Calculated properties

Q: What does r²SCAN+D3(BJ) give for S (P21/c) (at 8 GPa)?
A: The longest S–X distance (X = first-shell neighbor) is 2.143 angstrom and the volumetric change is -23.66 %.

Task: estimate the HSE06 result for MgBeZn$_{4}$S$_{6}$ (Cm) ([100] axis strained uniaxially by +2%).
Answer: longest S–X distance (X = first-shell neighbor) 2.446 angstrom and avg. transverse strain ε$_{T}$ -0.574 %